With r²SCAN, we obtain for Nb4Ni4P4V (I4/m) a volume-normalised absorption cross-section of a small spherical particle in water over 400–700 nm of 12 μm²/μm³ and a volume-normalised absorption cross-section of a small spherical particle in water over 700–1350 nm of 4.4 μm²/μm³. Calculations on RbCd4As3 (R-3m) with r²SCAN+rVV10 yield a volume-normalised absorption cross-section of a small spherical particle in water over 400–700 nm of 7.6 μm²/μm³ and a volume-normalised absorption cross-section of a small spherical particle in water over 700–1350 nm of 2.4 μm²/μm³. Calculations on Ni2RuGa3 (P4/mmm) with r²SCAN yield a volume-normalised absorption cross-section of a small spherical particle in water over 400–700 nm of 20 μm²/μm³ and a volume-normalised absorption cross-section of a small spherical particle in water over 700–1350 nm of 6.4 μm²/μm³. Calculations on Ca5GeZn4 (P4/mmm) with r²SCAN yield a volume-normalised absorption cross-section of a small spherical particle in water over 400–700 nm of 32 μm²/μm³ and a volume-normalised absorption cross-section of a small spherical particle in water over 700–1350 nm of 6.1 μm²/μm³. With r²SCAN, we obtain for Ag3CaSn3 (R-3) a volume-normalised absorption cross-section of a small spherical particle in water over 400–700 nm of 13 μm²/μm³ and a volume-normalised absorption cross-section of a small spherical particle in water over 700–1350 nm of 3.8 μm²/μm³. Calculations on MgRu2Sb (Fm-3m) with r²SCAN yield a volume-normalised absorption cross-section of a small spherical particle in water over 400–700 nm of 13 μm²/μm³ and a volume-normalised absorption cross-section of a small spherical particle in water over 700–1350 nm of 12 μm²/μm³. Calculations on AuCaPd2 (R-3m) with r²SCAN yield a volume-normalised absorption cross-section of a small spherical particle in water over 400–700 nm of 20 μm²/μm³ and a volume-normalised absorption cross-section of a small spherical particle in water over 700–1350 nm of 4.6 μm²/μm³. With r²SCAN, we obtain for CuSn4Sr (P2_1/m) a volume-normalised absorption cross-section of a small spherical particle in water over 400–700 nm of 12 μm²/μm³ and a volume-normalised absorption cross-section of a small spherical particle in water over 700–1350 nm of 3.3 μm²/μm³.